DFT results

Formula, Space group, Case, Method, Remark, Formation energy [eV]
Ge4 N8 Si1 Sn1, P1, "neutral N monovacancy (site 2 of 8), 28-atom host supercell, chemical potentials taken from the elemental phases", RPBE, doubtful: it includes the strain energy of another functional's geometry, 1.71
AlSb, F-43m, "neutral Sb-on-Al antisite, 54-atom cell, Sb-rich", PET-OMat-S (machine-learned potential), -, 1.17
α-CsHF2, I4/mcm, "neutral Cu interstitial, 32-atom cell, from the pure elements", DFT (PBEsol), -, 3.35
Al1 B1 Ba1 F2 O3, P-62c, "neutral Al monovacancy, 48-atom host supercell, chemical potentials taken from the elemental phases", DFT (PBEsol), -, 12.51
β1-Cu3Al, -, "neutral Cu monovacancy (next to 4 Al and 4 Cu), 32-site supercell, μ_Al at the Al-rich limit", DFT (PBE), -, 0.42
Ag1 La3 S7 Si1, P63, "neutral Ar interstitial, 24-atom host supercell, chemical potentials taken from the elemental phases", DFT (r2SCAN), -, 3.02
SnGe6Si, P3m1, "neutral Ge-on-Sn antisite, 32-atom cell, from the pure elements", TPSS, doubtful: it includes the strain energy of another functional's geometry, -0.48
Al1 B4 N1 Sb4, Cm, "neutral Sb monovacancy (site 4 of 4), 30-atom host supercell, chemical potentials taken from the elemental phases", DFT (r2SCAN), -, 4.93
2H-BaCoO3, P63/mmc, "neutral Co vacancy, 30-atom cell, from the pure elements", DFT (PBE), doubtful: it includes the strain energy of another functional's geometry, 4.42
ordered Sr0.8Ca0.2Cl2, Immm, "neutral Ca antisite on the Sr site (site 2 of 2), 30-atom host supercell, chemical potentials taken from the elemental phases", vdW-DF-cx, doubtful: it includes the strain energy of another functional's geometry, 0.49
Mg3 O1 S3 Zn1, Amm2, "neutral Mg antisite on the Zn site, 32-atom host supercell, chemical potentials taken from the elemental phases", DFT (PBEsol), -, -1.03
defect chalcopyrite CdGa2Se4, I-4, "neutral Cd vacancy, under +3% of biaxial strain in the (001) plane, 35-atom cell, from the pure elements", DFT (r2SCAN), doubtful: it includes the strain energy of another functional's geometry, 3.49
C1 Ga1 Sc3, Pm-3m, "neutral Sc antisite on the Ga site, 35-atom host supercell, chemical potentials taken from the elemental phases", PET-OMat-S (machine-learned potential), -, 3.27
ordered Ge0.75Si0.25, P3m1, "neutral Ge monovacancy (site 5 of 9), 36-site supercell, μ_Ge at the Ge-rich limit", SevenNet-0 (machine-learned potential), -, 1.35
As5 Ga6 P1, P3m1, "neutral As monovacancy (site 5 of 5), 36-atom host supercell, chemical potentials taken from the elemental phases", DFT (PBEsol), -, 3.02
Li2S, Immm, "neutral Li-on-S antisite, under +3.6% of biaxial strain in the (110) plane, 24-atom cell, Li-rich", DFT (PBE), -, 2.31